Calculated properties

crystal; case; theory; theoretical band gap [eV]
Ba₂LaAg₆ intermetallic; film with its surfaces parallel to the (10-10) planes, approximately 7 Å in thickness, {11-20}-oriented in the parent hexagonal frame, gold in place of the outermost silver; HISS; 0.00